When interstitial H near the interface of Al2O3 on As-terminated In0.5Ga0.5As(001) (depth 1.6 Å in In0.5Ga0.5As from interface 2, bottom In0.5Ga0.5As(001) face (As-terminated) in contact with Al2O3, As coordination 1 at charge +1 and 1 at charge -1) is calculated with TASK (remark: one site in one model; a metastable level in HSE06; not converged with the cell's size; the same calculation in HSE06 missed its lab check), the 0/-1 CTL relative to the In0.5Ga0.5As VBM is 0.44 eV.